Ge7S5SeTe (R3m) by DFT (PBEsol) => lowest optical phonon at the zone centre (negative if imaginary) 35.81 cm⁻¹
AgZn2AlO4 (I-42m, tetragonal) by DFT (PBEsol) => bulk modulus 138 GPa
Nb2Pd (I4/mcm), -2.4% biaxial strain in the (001) plane by optPBE-vdW => volume 17.2 Å³/atom
Rh2PdAuNi4Ge4 (I4mm, tetragonal), -0.8% (001) biaxial strain by r2SCAN meta-GGA => strain normal to the (001) plane 0.765 %